Computed values

a (-111)-oriented Ba7SnW8N24 surface (P1) was studied in DFT-r2SCAN (remark: may be polar), where its γ_surf equals 0.61 J m-2.
a (010)-oriented orthorhombic magnesium silicon nitride surface (Pna21) was studied in r2SCAN+rVV10, where its γ_surf equals 2.35 J m-2.
The (40-1) surface of Sc3AgN (C2/c) was studied in DFT-r2SCAN, where its γ_surf equals 1.65 J m-2.
a (101)-oriented Pd13B2 surface (P-1) was studied in DFT-r2SCAN, where its γ_surf equals 1.59 J m-2.
a (11-22)-oriented KNaTeO3 surface (P-3) was studied in DFT-r2SCAN, where its γ_surf equals 0.27 J m-2.
The (112) surface of Ti4Zn3Ga (Pmmm) was studied in DFT-r2SCAN, where its γ_surf equals 1.79 J m-2.
Within DFT-r2SCAN, a (0001)-oriented Co13Pt3 surface (P-6m2) is found to have a γ_surf of 1.97 J m-2.
a (31-2)-oriented AsSe2 surface (C2/m) was studied in r2SCAN+rVV10, where its γ_surf equals 0.32 J m-2.